Compound	Space group	Case	Method	Calculated energy band gap [eV]	expt.
rhombohedral ordered In0.5Al0.5N	R-3m	+3.6% biaxial strain in the (0001) plane	WC	1.33	In0.5Al0.5N (alloy, wurtzite, P63mc): optical gap = 2.56 eV (film, sputtered on sapphire, degenerate n-type 10^20-10^21 cm-3, Burstein-Moss shifted)
orthorhombic Ca3YLu2Ni6	Cmmm	on the lattice of Ca3YLu2Rh6	r2SCAN meta-GGA	0.00	-
Mg4Ag3In	P4/mmm	-	r2SCAN meta-GGA	0.00	-
orthorhombic chromium disilicide	Fddd	-	HSE06 hybrid DFT	0.75	CrSi2 (C40, P6222): band gap = 0.35 eV (single crystal)
rhombohedral In4Al4NAs7	R3m	at 1 GPa	DFT (PBEsol)	0.00	-
CaYRh4	F-43m	-	WC	0.00	-
tetragonal strontium dicarbide	P42/mnm	-	vdW-DF-cx	1.83	-
monoclinic GaSi3C3N	Pm	-	M08-HX	6.09	-
MgCd4O5	I4/m	-1% biaxial strain in the (100) plane	HSE06 hybrid DFT	1.31	-
hexagonal radium sulfide	P63/mmc	-	HSE06 hybrid DFT	3.03	-
PtNiCuAl2	Cm	-	HISS+SOC	0.00	-
Cd4SnSe5	I4/mmm	+1% uniaxial strain along [110]	HSE06 hybrid DFT	0.00	-